GaN, Mn_Ga defect, charge +1, spin 3/2, about Cs symmetry, nucleus: Mn with 4 N at 1.87 to 1.91 Å, part of the defect and with the most spin
functional: r²SCAN on HSE06 geometries
remark: not checked against measurements
quadrupole coupling eQVzz/h of ⁵⁵Mn: 67.7 MHz